DFT results

[HSE06 hybrid DFT] niobium dioxide (NbO₂) (space group P1̄, no. 2): calculated band gap E_g = 0.00 eV; vs experimental value: NbO2 (I41/a): band gap 0.88 eV